Simulation summary

Calculations on lead replacing niobium in NbS (niobium monosulfide) [No. 164] (1-in-18 replacement) with HSE03 yield an electronic density of states near the Fermi level (within about 0.4 eV) of 0.484 states/eV per atom.